With r²SCAN+U and HSE06, we obtain for Y$_{2}$ScVO$_{6}$ (R3, rhombohedral) a strongest IR peak position of 417 1/cm, a maximum IR mode intensity of 3375 km/mol, a ΣI_IR of 10453 km/mol and a max. polar LO freq. of 704 1/cm.

Calculations on tetragonal calcium titanate perovskite with r²SCAN yield a calculated minimum vertical gap between the valence and conduction bands of 2.74 eV. Measurements on CaTiO3 (orthorhombic perovskite, Pnma) find a smallest direct gap of 3.5 eV (Gamma-Gamma, approximate).

Calculations on eta-AuSn$_{4}$ (Ccce, orthorhombic) with PBEsol+SOC yield a resistivity at 300 K with current parallel to a of 28 micro-ohm cm, a 300 K resistivity in the b direction of 33 micro-ohm cm and a c-axis resistivity at 300 K of 32 micro-ohm cm.

With r²SCAN+SOC, we obtain for holes in ZnBeSi$_{2}$N$_{4}$ (I$\bar{4}$, tetragonal) a Seebeck coefficient (1e+18 cm⁻³ doping, 600 K) of 830 μV/K, a Seebeck coefficient (1e+19 cm⁻³ doping, 600 K) of 632 μV/K, a Seebeck coefficient (1e+20 cm⁻³ doping, 600 K) of 435 μV/K and a Seebeck coefficient (1e+21 cm⁻³ doping, 600 K) of 250 μV/K.